1T-HfS2, 2 GPa
functional: HSE06+D3
lowest Γ-point phonon frequency excluding acoustic modes (imaginary reported as negative): 165.6 cm⁻¹

Ta2SiP in P4mm, #99
functional: rVV10
density of states N(E) averaged over approximately E_F ± 0.2 eV: 0.495 states/eV per atom
mean carrier speed at the Fermi energy: 4.166 10⁵ m/s

Au2In2Sb in P-3m1, -3% uniaxial strain along [11-20]
functional: r2SCAN+D4
computed energy band gap: 0.00 eV

GeSi2 in P3m1, #156, under uniaxial strain of -2.4% in the [0001] direction
functional: PBEsol on HSE06 bands + SOC
remark: doubtful
electron mobility (directional average, 300 K): 602.4 cm²/Vs
electron mobility μ_e in the loading direction at T = 300 K: 368.0 cm²/Vs
mean transverse electron mobility (⊥ to the loading axis, 300 K): 719.5 cm²/Vs
hole mobility at 300 K averaged over x, y and z: 3031 cm²/Vs
average hole mobility perpendicular to the stress at 300 K: 1258 cm²/Vs

lithium oxide (LiO8) in Cm, #8, 3 GPa
functional: r²SCAN
remark: without LO-TO splitting
top zone-centre optical mode: 1548 cm⁻¹

Cu2ZrP2 in P-3m1
functional: DFT-LDA
remark: without LO-TO splitting
top zone-centre optical mode: 362 cm⁻¹

cuprite (Cu2O), under uniaxial strain of +3% in the [110] direction
functional: r²SCAN
strain energy: 0.755 meV/atom
uniaxial stress (+ tensile, − compressive): 0.688 GPa

calcium rhodium zinc boride (CaRh2Zn2B) in P4/mmm, #123
functional: r²SCAN
density of states N(E) averaged over approximately E_F ± 0.2 eV: 0.346 states/eV per atom
ħω_p (directional average): 4.131 eV
basal-plane Drude plasma energy ħω_p: 4.028 eV
unscreened plasma frequency along c: 4.328 eV
directionally averaged resistivity–mean free path product: 15.91 10⁻¹⁶ Ω m²
resistivity–mean free path product in the basal plane: 16.44 10⁻¹⁶ Ω m²